Simulation summary

orthorhombic SnCa₂Se₃(103) surface (Immm), top layer SnCa2Se3, then SnCa2Se3, from the bulk band edges / HSE06 / electron affinity 2.40 eV
AgMg2InSe4 (I-42m), neutral Se vacancy, Se-rich / r²SCAN+rVV10 / unrelaxed formation energy 3.98 eV / change of net moment 0.0 μB
tetragonal BiAl₂Sb(110) surface (I4̄2d), top layer BiAl2Sb, then BiAl2Sb, from the bulk band edges / HSE06 / electron affinity 3.61 eV
RhAsS (Pca21), (010) surface, ending in S over Rh / r²SCAN / outer atoms move out from slab middle (S) -0.02 Å
alpha-SnSe (Pnma), (011) surface, ending in Sn over Se / r²SCAN+rVV10 / surface energy 0.44 J/m²
RbNaTiO3 (C2/c), (101) surface, ending in O over RbNaTiO, from the bulk band edges / r²SCAN / electron affinity 1.38 eV
HgCu₂CaBa₂O₆ (Hg1212), (103)-oriented surface, top layer O, then O and Ba, from the bulk band edges / r²SCAN / electron affinity 3.70 eV
RbYS2 (R-3m), Y on Rb's site / r²SCAN+rVV10 with HSE06 band edges (remark: further charges may be stable) / transition level above valence band (+2/+1) 2.59 eV / transition level below conduction band (+2/+1) 0.67 eV